{"formula": "Pt5Mn", "sg": "Cmmm", "xc": "DFT-r2SCAN", "nearest-neighbour Mn–Pt distance [Å]": 2.73, "Pt–Pt nearest-neighbor distance [Å]": 2.73}
{"formula": "Sc4AsPS2", "sg": "P2/m", "xc": "DFT-r2SCAN", "nearest-neighbour Sc–P distance [Å]": 2.61, "nearest-neighbour Sc–S distance [Å]": 2.65, "nearest-neighbour Sc–As distance [Å]": 2.66}
{"formula": "Dy2CoGe2", "sg": "C2/m", "xc": "DFT-r2SCAN", "nearest-neighbour Co–Ge distance [Å]": 2.37, "nearest-neighbour Dy–Ge distance [Å]": 2.89}
{"formula": "Pd2Rh3V3", "sg": "Immm", "xc": "DFT-r2SCAN", "nearest-neighbour V–Rh distance [Å]": 2.63, "Pd–Pd nearest-neighbor distance [Å]": 2.67}
{"formula": "Al3AuNb12", "sg": "Pmmm", "xc": "DFT-r2SCAN", "Nb–Nb nearest-neighbor distance [Å]": 2.54, "nearest-neighbour Nb–Al distance [Å]": 2.88, "nearest-neighbour Nb–Au distance [Å]": 2.90}
{"formula": "La4RuBi2", "sg": "I4/mmm", "xc": "r²SCAN+rVV10", "nearest-neighbour La–Ru distance [Å]": 2.58, "nearest-neighbour La–Bi distance [Å]": 3.31}
{"formula": "Ag2Au4Ga", "sg": "C2/m", "xc": "DFT-r2SCAN", "nearest-neighbour Au–Ga distance [Å]": 2.62, "nearest-neighbour Ag–Au distance [Å]": 2.82}
{"formula": "GaRu3Sc3Ge2", "sg": "P-62m", "xc": "DFT-r2SCAN", "nearest-neighbour Ru–Ga distance [Å]": 2.50, "nearest-neighbour Ru–Ge distance [Å]": 2.63, "nearest-neighbour Sc–Ge distance [Å]": 2.75}
{"formula": "Pd6MoNb", "sg": "Pmm2", "xc": "DFT-r2SCAN", "Pd–Pd nearest-neighbor distance [Å]": 2.70, "nearest-neighbour Mo–Pd distance [Å]": 2.72, "nearest-neighbour Nb–Pd distance [Å]": 2.73}
{"formula": "Nb4Ti3Ba2O18", "sg": "P2_1/c", "xc": "DFT-r2SCAN", "nearest-neighbour Ti–O distance [Å]": 1.82, "nearest-neighbour Nb–O distance [Å]": 1.84, "nearest-neighbour Ba–O distance [Å]": 2.82}
{"formula": "IrLi", "sg": "P-6m2", "xc": "DFT-r2SCAN", "Ir–Ir nearest-neighbor distance [Å]": 2.65, "Li–Li nearest-neighbor distance [Å]": 2.65}
{"formula": "CoIF2", "sg": "C2/m", "xc": "r²SCAN+U+rVV10", "nearest-neighbour Co–F distance [Å]": 2.02, "I–I nearest-neighbor distance [Å]": 3.20}